[r²SCAN+rVV10] (001) potassium monophosphide surface in #19, outermost layer K, subsurface P (remark: The ionisation energy lies outside the usual range, so it may be wrong): surface energy σ = 0.33 J m⁻²
[r²SCAN+rVV10] (001) C₁₃H₁₄Cl₂N₂Zn surface in #11, outermost layer 2 H, subsurface 2 H and H₂Cl: surface energy σ = 0.14 J m⁻²